## wurtzite BeO (P6$_{3}$mc, #186), $\mathrm{As_{i}}$ defect, defect charge of +3
PBEsol results
on-site spring constant k$_{min}$ of arsenic in the most compliant direction: 25.9 eV/Å²
on-site IFC of As (intermediate axis): 26.3 eV/Å²
on-site IFC of As (stiffest axis): 34.9 eV/Å²